Compound & Symmetry & Case & Functional & Remark & Apparent carrier density from the size of the mean Hall coefficient at 295 K [×10²² cm⁻³] & Hall mobility at 295 K per nm of mean free path [cm²/(V s)] \\
\hline
LaAuBi2 & P4/nmm & r2SCAN structure & HSE06 + Boltzmann transport with a constant mean free path & the same calculation in r2SCAN missed its lab check; without dispersion, so weakly bound layers or chains may lie too far apart; may not be converged; so anisotropic that a polycrystal's value can lie far from the mean & 10.9 & 0.263 \\
Lu6MoSb2 & P-62m & r2SCAN structure & PBEsol + Boltzmann transport with a constant mean free path & the same calculation in r2SCAN missed its lab check; without dispersion, so weakly bound layers or chains may lie too far apart; so anisotropic that a polycrystal's value can lie far from the mean & 0.579 & 1.43 \\
A15 Ta₃Sn & - & r2SCAN-optimized geometry & r2SCAN + Boltzmann transport with a constant mean free path & this method missed its lab check & 1.87 & 3.07 \\
CaNiGe₂ & Cmcm, no. 63 & r²SCAN geometry, c < a < b setting & PBEsol + Boltzmann transport with a constant mean free path & the same calculation in r2SCAN missed its lab check & 4.48 & 1.06 \\